Calculated properties

Co3Ir (Cmmm, No. 65) by r²SCAN + spin-orbit coupling → anisotropy field 4.9 T
AuMnPt2 (P4/mmm, No. 123) by r²SCAN + spin-orbit coupling → anisotropy field 13 T